| crystal | system | functional | remark | I<sub>IR</sub> per cell (E ⊥ surface) [km/mol] |
|---|---|---|---|---|
| (0001) face of beta-Si<sub>3</sub>N<sub>4</sub> carrying 6.0 NH<sub>2</sub> sites and 6.0 NH sites per nm² | band of the rock of NH2 bonded to Mo (one mode per cell) at the reacting site after the step N-MoF5* + NH3 → N-MoF4(NH2)* + HF (earlier: MoF6 binds at N-H and loses F as HF; one surface proton had also moved), lateral cell size 1.5 nm² | r2SCAN+rVV10 | not checked against measurements; the product may have lower forms | 9.9 |
| amorphous InGaZnO4 with 6.9 OH per nm² | band of the Si-H stretch of SiH3 bonded to O (the highest in wavenumber of 3 such; one mode per cell) at the reacting site before the step O-H* + O-SiH3* → (O)2SiH2* + H2 (earlier: SiH3(NiPr2) binds at O-H and loses NiPr2 as HNiPr2), 1.2 nm² cell | r2SCAN+rVV10 | not checked against measurements; one small patch, and a learned potential made the glass | 35 |
| Q³ α-cristobalite SiO<sub>2</sub>(101) surface (4.9 SiOH nm⁻²) | band of the Si-O stretch of OH bonded to Si (mixed with the motion of the slab's own bonds; one mode per cell) at the reacting site before the step O-HfCl3* + H2Se → O-HfCl2(SeH)* + HCl (earlier: HfCl4 binds at O-H and loses Cl as HCl), lateral cell size 1.6 nm² | PBEsol | not checked against measurements | 2.5 |
| Si(111) with adsorbed H covering the rest of the surface | band of the Si-H stretch of SiH bonded to two Cl and Si (one mode per cell) at the reacting site after the step SiHCl3(g) → SiHCl2* + Cl* (at two neighbouring top atoms (bare Si and bare Si)), lateral cell size 1.2 nm² | PBEsol | not checked against measurements; the product may have lower forms | 1.2 |
| clean Mo(110) | band of the in-plane vibration of H bonded to three Mo (mixed with the up-and-down vibration of H bonded to three Mo; the higher in wavenumber of 2 such; one mode per cell) at the reacting site after the step Et* → CH2=CH2* + H* (earlier: Et is adsorbed alone), lateral cell size 1.1 nm² | PBEsol | not checked against measurements; the product may have lower forms | 0.0 |
| clean Ru(0001) | band of the C-O stretch of CO bonded to Ru (one mode per cell) at the reacting site after the step CoCp(CO)2 → Co(C5H5)(CO)* + CO*, lateral cell size 1.0 nm² | PBEsol | not checked against measurements; the product may have lower forms | 110 |
| hydroxylated (-111)-oriented monoclinic HfO<sub>2</sub> surface with 2.3 × 10¹⁴ terminal and 2.3 × 10¹⁴ bridging OH per cm² | band of the O-H stretch of hydrogen-bonded OH bonded to two Hf (the higher in wavenumber of 2 such; one mode per cell) at the reacting site after the step O-H* + MoOCl4 → O-MoOCl3* + HCl, lateral cell size 1.3 nm² | r2SCAN+rVV10 | not checked against measurements; other bonds also changed, which the equation doesn't show; the product may have lower forms | 15 |